Crystal & Symmetry & Case & Functional & Remark & a_iso(²⁷Al) [MHz] & ²⁷Al dipolar hyperfine coupling b (A_∥ = a_iso + 2b) [MHz] \\
\hline
wurtzite AlN & P63mc & As on N's site, charge +3, spin 1/2, about C1 symmetry, nucleus: Al with 3 N at 1.83 to 1.84 Å and 1 As at 2.53 Å, 2.53 Å from the atom with the most spin & r2SCAN on HSE06 geometries & the isotropic part lacks core polarization & 1.52 & 7.24 \\